Compound & System & Functional & Remark & Isotropic hyperfine parameter a for In-115 [MHz] & Weakest principal hyperfine coupling to the indium-115 nucleus [MHz] & Principal hyperfine parameter A$_{ii}$ of ¹¹⁵In (second largest in magnitude) [MHz] & ¹¹⁵In hyperfine coupling tensor principal component (largest in magnitude) [MHz] \\
\hline
a-InGaZnO$_4$ (cooling rate 270 K/ps) & In atom (neighbours O at 2.07, 2.07, 2.18, 2.21, 2.43 and 2.43 Å; nearest metal Zn at 2.93 Å; 7.57 Å from the defect) at an O vacancy holding one H (charge 0; as H on metal; the missing O was bonded to 2 In and 2 Zn; nearest metals Zn at 1.7 Å, Zn at 1.7 Å, In at 2.7 Å, Ga at 3.0 Å and In at 3.2 Å) & HSE06 on r2SCAN geometries & not checked against measurements; a learned potential made the glass; the structure isn't a minimum in HSE06; it may ionize in a larger cell; this method's Ga and In couplings were 30 to 70% too small in two measured radicals; the isotropic part lacks core polarization; this form is never the stable one in HSE06 & 33.1 & 32.5 & 32.8 & 34.1 \\